{"compound": "dolomite-type MgSnB₂O₆", "system": "evaluated at temperature T = 300 K", "method": "r²SCAN", "cubic forces at classical thermal displacements percent of harmonic": 13, "four phonon percent of heat carrying phonons scattering": 3, "tunnelling percent of conductivity": 2}
{"compound": "Rb₂MoO₆Se", "space_group": "Pnma, orthorhombic", "method": "r²SCAN", "remark": "without LO-TO splitting", "top optical phonon [cm-1]": 949}